| crystal | symmetry | case | functional | result |
|---|---|---|---|---|
| SrCo2O3 | Cmmm | -0.8% biaxial strain in the (010) plane | PBE | computed bandgap 0.00 eV |
| ordered Zr0.5Ti0.5S2 | P-3m1 | +1% biaxial strain in the (0001) plane | SevenNet-0+D3(BJ) (machine-learned potential) | lowest zone-center optical phonon frequency (negative if imaginary) 34.31 cm-1 |